{"formula": "aqueous cleavage of the Ge-F bond of [GeF5-F]²⁻ by OH⁻", "case": "3 further explicit waters, etchant at 1 mol/L, dissociative path", "xc": "r2SCAN-D4/SMD//B3LYP-D4", "remark": "this method missed its lab check; continuum solvation is poor at so high a charge; rough, as its top isn't a saddle", "largest free energy barrier at 25 °C measured from the reactants or any preceding minimum [kJ mol⁻¹]": 137.2, "log10 of the reaction rate per bond in 1/s from the Eyring equation at 25 °C with 1 M etchant": -11.2}
{"formula": "Si–O bond cleavage in Si(OH)3-OTi(OH)3 (titanium silicate cluster model) by HF2⁻ in aqueous solution", "case": "3 further explicit waters, etchant at 1 mol/L, an alternative to the lowest path found, associative path", "xc": "r2SCAN-D4/SMD//B3LYP-D4", "remark": "this method missed its lab check; the metal has fewer neighbors than in many solids, so may react far more easily than its film; the metal may hold too few waters; forms with a further bridge, which can be much lower, were left out", "largest free energy barrier at 25 °C measured from the reactants or any preceding minimum [kJ mol⁻¹]": 57.0}
{"formula": "aqueous reaction Si(NH2)3-N(SiH3)2 + F⁻ + NH4⁺ (Si–N cleavage, silicon nitride cluster model)", "case": "3 further explicit waters, etchant at 1 mol/L, its parts already together, an alternative to the lowest path found, associative path", "xc": "LC-ωPBE-D3(BJ)/SMD//B3LYP-D4", "remark": "this method missed its lab check; ωB97M-V's Si-N barriers are far below those from measured etch rates", "largest free energy barrier at 25 °C measured from the reactants or any preceding minimum [kJ mol⁻¹]": 87.9}
{"formula": "the aqueous cleavage of the Si-O bond of Si(OH)3-OSi(OH)3 (a cluster model of SiO2) by acid hydrolysis with H3O⁺", "case": "3 further explicit waters, etchant at 1 mol/L, an alternative to the lowest path found, associative path", "xc": "ωB97M-V/SMD//B3LYP-D4", "remark": "this method missed its lab check; probably too high, as the hydronium must stay beside the bond", "largest free energy barrier at 25 °C measured from the reactants or any preceding minimum [kJ mol⁻¹]": 89.8}
{"formula": "cleavage of the Si–O bond in Si(CH3)(OH)2-OSiH3, a molecular model of low-k organosilicate glass, by aqueous H3PO4 + H3O⁺", "case": "3 further explicit waters, etchant at 1 mol/L, its parts already together, associative path", "xc": "ωB97M-V/C-PCM//B3LYP-D4", "remark": "this method missed its lab check", "largest free energy barrier at 25 °C measured from the reactants or any preceding minimum [kJ mol⁻¹]": 82.8, "base-10 logarithm of the per-bond Eyring rate in s⁻¹ at 25 °C and a pre-associated etchant concentration of 1 mol L⁻¹": -1.7}
{"formula": "SiF3-N(SiH3)2 + H2O reaction in aqueous solution (Si–N cleavage, silicon nitride cluster model)", "case": "3 further explicit waters, in pure water, an alternative to the lowest path found, associative path", "xc": "r2SCAN-D4/SMD//B3LYP-D4", "remark": "this method missed its lab check; ωB97M-V's Si-N barriers are far below those from measured etch rates", "largest free energy barrier at 25 °C measured from the reactants or any preceding minimum [kJ mol⁻¹]": 30.6}
{"formula": "splitting of Sn(OH)3-OSn(OH)3 (model cluster for SnO2) at its Sn–O bond by aqueous HF with two etchant molecules taking part", "case": "3 further explicit waters, etchant at 1 mol/L, its parts already together, an alternative to the lowest path found, a path on which the metal first binds the new group", "xc": "PBE0-D3(BJ)/SMD//B3LYP-D4", "remark": "this method missed its lab check; the metal has fewer neighbors than in many solids, so may react far more easily than its film; the metal may hold too few waters; ωB97M-V's barriers on metals are below measured ones; forms with a further bridge, which can be much lower, were left out", "largest free energy barrier at 25 °C measured from the reactants or any preceding minimum [kJ mol⁻¹]": 67.3}
{"formula": "aqueous-phase oxidation of InCl2(H2O)-AsH2 (a model cluster for InAs) with Br2 at the In-As bond", "case": "3 further explicit waters, etchant at 1 mol/L, an alternative to the lowest path found, multistep oxidation", "xc": "PBE0-D3(BJ)/SMD//B3LYP-D4", "remark": "this method missed its lab check; rough, as a constrained structure stands in for a saddle; the vibrations don't confirm a saddle; the metal has fewer neighbors than in many solids, so may react far more easily than its film; the metal may hold too few waters; ωB97M-V's barriers on metals are below measured ones", "largest free energy barrier at 25 °C measured from the reactants or any preceding minimum [kJ mol⁻¹]": 15.0}
{"formula": "aqueous cleavage of the Si-N bond of SiF2-NH in the ring SiF2NH(SiH2NH)2 (a cluster model of silicon nitride) by F⁻", "case": "3 further explicit waters, etchant at 1 mol/L, associative path", "xc": "ωB97M-V/SMD//B3LYP-D4", "remark": "this method missed its lab check; ωB97M-V's Si-N barriers are far below those from measured etch rates", "largest free energy barrier at 25 °C measured from the reactants or any preceding minimum [kJ mol⁻¹]": 71.8, "log10 of the reaction rate per bond in 1/s from the Eyring equation at 25 °C with 1 M etchant": 0.2, "log_10 of the second-order transition-state theory rate constant per bond in M⁻¹ s⁻¹ (25 °C, dilute limit)": 0.2}
{"formula": "H3PO4-promoted aqueous-phase hydrolysis of the Si-N linkage in the Si(OH)3-NHCH3 cluster representing SiCN", "case": "3 further explicit waters, etchant at 1 mol/L, associative path", "xc": "ωB97M-V/C-PCM//B3LYP-D4", "remark": "this method missed its lab check; ωB97M-V's Si-N barriers are far below those from measured etch rates", "overall free-energy barrier ΔG‡ (25 °C, largest climb from the reactants or any earlier minimum, even an off-pathway one) [kJ mol⁻¹]": 41.8, "log10 of the reaction rate per bond in 1/s from the Eyring equation at 25 °C with 1 M etchant": 5.5}
{"formula": "H3O⁺-assisted hydrolytic B–F bond scission in aqueous [B(OH)2F–F]⁻", "case": "3 further explicit waters, etchant at 1 mol/L, dissociative path", "xc": "r2SCAN-D4/SMD//B3LYP-D4", "remark": "this method missed its lab check", "largest free energy barrier at 25 °C measured from the reactants or any preceding minimum [kJ mol⁻¹]": 48.4, "log10 of the reaction rate per bond in 1/s from the Eyring equation at 25 °C with 1 M etchant": 4.3}
{"formula": "aqueous oxidation of the Si-H bond of Si(SiH3)(PH2)(OH)-H (a cluster model of silicon with phosphorus) by HO2⁻", "case": "3 further explicit waters, etchant at 1 mol/L, multistep oxidation", "xc": "PBE0-D3(BJ)/SMD//B3LYP-D4", "remark": "this method missed its lab check", "largest free energy barrier at 25 °C measured from the reactants or any preceding minimum [kJ mol⁻¹]": 46.8, "log10 of the reaction rate per bond in 1/s from the Eyring equation at 25 °C with 1 M etchant": 4.6}